Computed values

Q: What does HSE06 on r²SCAN geometries give for a Zn atom (bonded to 4 O; 3.85 Å from the defect) at interstitial H (charge -1; as H on metal; nearest metals Ga at 1.7 Å, Ga at 1.8 Å, Ga at 2.5 Å, In at 2.8 Å and Ga at 3.2 Å) in amorphous InGaZnO4 (cooled at 270 K/ps) (remark: such values missed their lab check; a learned potential made the glass; usually not the lowest form at this charge; includes a lasting rearrangement of the glass)?
A: The nuclear quadrupole coupling constant C_Q of ⁶⁷Zn is -33.8 MHz.